Simulation summary

formula  space group  system  method  result
V3Cr5 (110) surface  P4/mmm, tetragonal  8.1 Å thick film  r²SCAN+rVV10  N(E) within ~0.2 eV of E_F 0.855 states/eV per atom
La2InGa  P4/mmm, tetragonal  -  r²SCAN  N(E) within ~0.2 eV of E_F 0.509 states/eV per atom; mean Fermi velocity ⟨v_F⟩ 3.982 10⁵ m/s
Pd5Ge (110) surface  C2/m, monoclinic  13.3 Å thick film  PBEsol  N(E) within ~0.2 eV of E_F 0.704 states/eV per atom
PtPdIn (010) surface  C2/m, monoclinic  6.2 Å thick film  BLYP  N(E) within ~0.2 eV of E_F 0.460 states/eV per atom